First-principles data

Calculations on Ge incorporated on the Al sublattice next to Ge incorporated on the Al sublattice in w-AlN (energetically preferred configuration in each charge state) with r2SCAN meta-GGA (remark: not checked against measurements) yield a relaxation volume in charge state 0 of 9.2 Å3, a dE_f/dε for biaxial strain in the (001) plane, tension positive, q = 0 of -38 meV/%, a strain sensitivity of the defect formation energy under [100] uniaxial tensile stress, signed minimum over orientations (q = 0) of -18 meV/% and a strain derivative of the defect formation energy for uniaxial stress along [100] (tensile strain positive), charge state 0, maximum over defect orientations of -6 meV/%. Calculations on Ag incorporated on the Mg sublattice in periclase (MgO) (M_tot = 1 μ_B at q = 0, M_tot = 0 μ_B at q = -1) with DD-r²SCAN (remark: such values missed their lab check) yield a vertical PL energy, conduction band electron captured by the defect at q = 0 of 3.53 eV, a vertical photoionization energy for electron emission from charge state -1 of 6.31 eV, a vertical PL energy, valence band hole captured by the defect at q = -1 of 2.31 eV and a vertical hole photoionization energy of the defect in charge state 0 of 5.10 eV. With DFT (PBEsol), we obtain for substitutional Mo (Al site) at the 1/2⟨110⟩ dislocation of 60° character in Al in Fm-3m (slip vector 1/2⟨110⟩ on (111), line sense along ⟨110⟩, one defect per 8.5 Å of dislocation length) a d_NN(Mo) at the dislocation core of 2.67 Å, a net charge of Mo at the dislocation core from Löwdin population analysis of 0.12 e, a distance of the lowest-energy site from the dislocation core centre of 1.0 Å and an excess Voronoi volume of its most stable site in the clean dislocation core of -1.8 %. Calculations on the reaction Co(tmeda)Cl2* → CoCl2* + tmeda* on Si-terminated CoSi2(111) precovered with 5.4 CH3 per nm² (1.49 nm² cell, tmeda: tetramethylethylenediamine) with rev-vdW-DF2 (remark: the surface itself rearranges; DFT didn't follow the whole path) yield a Co-N bond length in the transition state (breaking bond) of 3.16 Å, a TS imaginary mode frequency with a frozen slab (absolute value) of 35 1/cm, a q_Bader(ads) at the TS of -0.67 e and a ZPVE correction to the forward barrier height of 0.01 eV. Calculations on a 4-atom Sn cluster on Ru(0001), with a full layer of H in fcc hollows (lowest form found, unreacted with the surface) with DFT (PBEsol) (remark: the same calculation in r2SCAN+rVV10 missed its lab check; includes the adatoms' reaction with the surface's H) yield a binding energy per atom relative to isolated adatoms (positive = bound) of 0.09 eV and a reaction energy for cluster(N) → cluster(N−1) + isolated adatom, all adsorbed of 0.15 eV. Calculations on an O atom (bonded to 1 In and 2 Ga; to 2 In and 2 Ga without the defect; 3.31 Å from the defect) at an O vacancy (charge +2; the missing O was bonded to 3 Ga; nearest metals Ga at 1.6 Å, Ga at 2.1 Å, Ga at 2.7 Å, Ga at 2.7 Å and In at 3.2 Å) in non-crystalline InGaZnO4 formed by cooling at 3 kelvin per picosecond with HSE06 on r²SCAN geometries (remark: such values missed their lab check; a learned potential made the glass; includes a lasting rearrangement of the glass) yield a ¹⁷O quadrupolar coupling constant C_Q of 3.64 MHz. With LAK on r²SCAN geometries, we obtain for an O atom (bonded to 1 Ga and 2 Zn; to 1 Ga and 3 Zn without the defect; 2.75 Å from the defect) at interstitial H (charge -1; as H on metal; nearest metals Zn at 1.6 Å, Zn at 1.8 Å, Ga at 3.2 Å, Ga at 3.4 Å and Zn at 3.5 Å) in amorphous Ga-Zn mixed oxide with a molar Ga-to-Zn ratio of 1:2 (remark: such values missed their lab check; a learned potential made the glass; usually not the lowest form at this charge; includes a lasting rearrangement of the glass) a ¹⁷O quadrupolar coupling constant C_Q of 4.72 MHz. With HSE06 on r²SCAN geometries, we obtain for a Zn atom (with a share of the trapped electrons; neighbours O at 1.96, 1.99 and 2.07 Å; nearest metal Zn at 2.43 Å; 3.03 Å from the defect) at interstitial H (charge -1; as a hydroxyl; nearest metals Zn at 2.2 Å, Zn at 2.4 Å, Zn at 2.4 Å, Zn at 2.4 Å and Zn at 2.8 Å) in amorphous Ga-Zn oxide (Ga:Zn = 1:5) (remark: such values missed their lab check; a learned potential made the glass; it may ionize in a larger cell; metals trap two of the electrons, and in HSE06 such forms are almost never as stable as charge +1; includes a lasting rearrangement of the glass) a C_Q (e²qQ/h) of ⁶⁷Zn of -10.6 MHz and an electric field gradient asymmetry parameter of 0.76. Calculations on gaseous IrHCl3I with PW6B95-D3(BJ)//ωB97X-D3(BJ) (remark: the singlet is spin-contaminated, so the true gap may be twice this; strong spin-orbit coupling is left out) yield a singlet energy relative to the triplet of 5.0 kJ mol⁻¹. Calculations on Mg incorporated on the Hf sublattice next to N incorporated on the O sublattice in ferroelectric orthorhombic HfO2 (charge +2, spin 1/2, on the O site with 3 Hf at a mean 2.10 Å, about C1 symmetry, nucleus: O with 4 Hf at 2.10 to 2.34 Å, 3.63 Å from the atom with the most spin) with HSE06 hybrid DFT (remark: the electron may be partly the host's own) yield a ¹⁷O hyperfine coupling (A_xx + A_yy + A_zz)/3 of -2.83 MHz, an anisotropic ¹⁷O hyperfine coupling constant b (A∥ = a + 2b) of -1.39 MHz, a ¹⁷O NQCC of 0.97 MHz, an asymmetry parameter η of 0.71, an atomic spin population (Voronoi partitioning) of 0.008 electrons and a p contribution to the site's PAW-sphere spin magnetisation of 0.006 electrons. With DFT (PBEsol), we obtain for N diffusion along the coincidence interface of Ru(0001) with N-terminated WC-type TaN(0001) (commensurate 16:13 interface supercell, rotated 13.9°, TaN strained 2.2%/2.2%) (remark: the same calculation in r2SCAN missed its lab check; an idealized interface; some host atoms leave their sites in the lowest form) a total activation energy for diffusion along [2-1-10] of 1.39 eV, a total activation energy for diffusion along [01-10] of 1.39 eV, a change in diffusion activation energy from bulk to boundary (direction of lowest activation energy) of 0.32 eV and a lowest grain-boundary diffusion activation energy relative to bulk, including the segregation energy of -0.26 eV. With r2SCAN meta-GGA, we obtain for B substituting for Si at the Σ9 (221)[1-10] symmetric tilt grain boundary in diamond-cubic Si (substituting on the most compressed Si site, charge 0, one solute atom per 1.33 nm²) (remark: not checked against measurements; its zero is rough, as the thin grains aren't like the bulk; a carrier is delocalized, so it depends on the cell's size) a segregation energy from substitutional solution in bulk silicon (negative when the solute is bound) of -0.19 eV. With RPBE//rev-vdW-DF2, we obtain for the decomposition of SiCl2* to SiCl* + Cl* over silicon-terminated Mo3Si(110) with preadsorbed nitrogen (14.8 atoms/nm²) (in-plane cell area 1.35 nm²) (remark: the layer has a lower arrangement that the search missed; the surface itself rearranges; may include a further rebuilding of the surface; any barrier to entering the layer is left out) an apparent activation energy relative to the gas-phase reactant of -0.77 eV. Calculations on the gas-phase abstraction Cu(dmap)_2 + OH → Cu(CH3N(CH2)CH2CH(CH3)O)(dmap) + H2O, dmap = 1-dimethylamino-2-propoxide (dmap: 1-dimethylamino-2-propoxide) with PBE0-D3(BJ)//ωB97X-D3(BJ) (remark: the same calculation in ωB97M-V missed its lab check on transition metals' reaction enthalpies) yield an enthalpy change of the reaction at 298 K of -170.4 kJ mol⁻¹. With PBEsol on HSE06 geometries, we obtain for Y on Hf's site (charge +1; 1.0 Å into the monoclinic HfO2 from the interface; nearest its centre are Y at 0.0 Å, O at 2.1 Å and O at 2.2 Å) in a stack of monoclinic-phase (001) HfO2 on top of a-SiO2 (remark: atoms' shifts narrowly missed their lab check; one small model of the interface) an initial-state Hf 4f core-level shift (CLS) in binding energy due to the defect for a single atom at 3.6 Å from its centre (3rd highest in value of 3 inequivalent sites there) of 0.19 eV, a defect-induced chemical shift of the hafnium 4f binding energy (initial state, one atom, 2nd highest value among 3 environments at 3.6 Å from the defect centre) of 0.31 eV, a defect-induced Hf 4f core-level binding energy shift (initial-state approximation, single atom at 3.6 Å from the defect centre, highest-valued of 3 groups there) of 0.91 eV and a defect-induced Hf 4f core-level binding-energy shift without final-state effects, for an individual atom 3.7 Å from the defect centre of 0.13 eV. With PBEsol ΔSCF on r²SCAN+rVV10 geometries, we obtain for a Cl atom (bonded to 3 Ir of the surface) of the adsorbed product of the step TiCl4 → TiCl3* + Cl* on clean Ir(111) surface (coverage 0.98 × 10¹⁴ cm⁻²) (remark: its lab check passed, but had no case like this; the product may have lower forms) an E_B(Cl 2p3/2) (E_F = 0, calibrated to one experimental line) of 198.88 eV. With binary-encounter-Bethe (BEB) theory on G0W0 levels//ωB97X-D3(BJ), we obtain for gaseous GeH2(vinyl) (name: dihydrido(vinyl)germanium) (remark: not checked against measurements) an electron energy at which the ionization cross section peaks of 62 eV. Calculations on an O vacancy with added H near the interface of SiO2 on the polar faces of 4H-SiC (0.7 Å into the amorphous SiO2 from interface 2, the C face, (000-1), of 4H-SiC against SiO2) with HSE06 hybrid DFT (remark: one site in one model) yield a net spin magnetic moment in charge state -1 of 0.00 Bohr magnetons, a shortest interatomic distance from the H atom to a bonded neighbour, Si, charge state -1 of 1.448 Å and an IAO charge on the hydrogen atom (q = -1) of -0.18 e. With HSE06-D3(BJ)//r²SCAN+rVV10, we obtain for the etch step (*O)3SiF + CF2(g) → (*O)2SiF-CF2-*O (CF2 inserting into the Si-O back bond) on SiO2 (amorphous, OH surface density 4.1/nm²) (site Si initially bonded to F (1.58 Å), O (1.60 Å), O (1.61 Å) and O (1.63 Å), breaking the 1.60 Å bond, 1.45 nm² cell) (remark: r2SCAN+rVV10 missed its lab check on barriers; one patch of a glass that a learned potential made; one site of one small amorphous model; the reference surface relaxed to a lower form; the surface is metastable, as it has a lower form) an E_act (adsorbed reactants → TS) of 0.58 eV, an E_TS (relative to separated reactants) of 0.46 eV, a reverse barrier of 0.90 eV and an overall activation energy (maximum energy increase from any state to any subsequent state) of 0.58 eV. Calculations on the reaction Ti(CH3)Cl3* → Ti(CH2)Cl3* + H* on Al-terminated γ-TiAl(110) precovered with 3.7 CH3CH(CH2)CH3 per nm² (in-plane cell area 1.37 nm²) with harmonic transition-state theory on optB88-vdW//rev-vdW-DF2 (remark: the same calculation in rev-vdW-DF2 missed its lab check on clean surfaces' barriers; the layer rearranges into a higher form than its reference, and a lower one may exist; the barrier may be too high, as the path starts above the reactants' lowest state; the surface itself rearranges; may include a further rebuilding of the surface; may be too fast, as any rise to the separated fragments isn't counted) yield a log10(k_f/s⁻¹) at 200 °C of 9.2, a log10(k_f/s⁻¹) at 300 °C of 10.0 and a log10(k_f/s⁻¹) at 400 °C of 10.5. With r²SCAN+rVV10, we obtain for one F atom on free-standing graphene with a divacancy whose 4 rim atoms each carry one H (remark: barely checked against measurements) a binding energy at the most stable site (relative to the free atom, positive if bound) of 2.54 eV, a relative energy at the most stable site, ½ F2 reference of -1.70 eV and an energy of the deepest site relative to adsorption on the pristine sheet of -1.03 eV. Calculations on substitutional Mn at the Ru site of the Σ5 (210)[001] symmetric tilt grain boundary in CsCl-type RuAl (on the Ru site under the strongest compression, 1 solute/1.19 nm²) with r2SCAN meta-GGA (remark: not checked against measurements) yield a solute binding energy relative to a substitutional site in bulk RuAl, negative if bound of 0.26 eV. With ωB97M-V/C-PCM//B3LYP-D4, we obtain for the aqueous-phase hydrolysis of the Ta-O linkage by water in the TaO(OH)2-OTaO(OH)2 cluster representing Ta2O5 (hydrolysis pathway, in pure water, 6 extra water molecules treated explicitly) (remark: this method missed its lab check; the metal has fewer neighbors than in many solids, so may react far more easily than its film; the metal may hold too few waters; ωB97M-V's barriers on metals are below measured ones; forms with a further bridge, which can be much lower, were left out) a Gibbs free energy barrier at 25 °C (largest rise from the reactants or any preceding minimum) of 87.0 kJ mol⁻¹ and a per-bond log10 TST rate (rate in s⁻¹) in water alone at T = 25 °C of -2.4. With RPBE//rev-vdW-DF2, we obtain for Al(CH3)3* → Al(CH3)2* + CH3* on Mo(110) precovered with 8.0 Cl atoms/nm² (in-plane cell area 1.12 nm²) (remark: the saddle has no imaginary mode on a rigid slab; the layer rearranges into a higher form than its reference, and a lower one may exist) an apparent activation energy relative to the gas-phase reactant of 2.00 eV.